Simulation summary

At the rev-vdW-DF2//r2SCAN+rVV10 level, the reaction [C5HF6O2]* + HfCl4 → Cl* + [C5HF6O2]HfCl3* at a full inhibitor layer of hexafluoroacetylacetone (enol) (bound by Hhfac + OH* → C5HO2F6* + H2O; 2.5 per nm²), less one molecule per cell, on a-HfO2 (6.7 OH/nm²) (lateral cell area: 1.19 nm²) (remark: not checked against measurements; a lower path may exist; one patch of a glass that a learned potential made; the reference layer relaxed to a lower form; the top may be a constrained point on the way into the layer; the top of the way in, as none of the reaction's own was located) shows a transition-state energy relative to the separated reactants of -0.31 eV.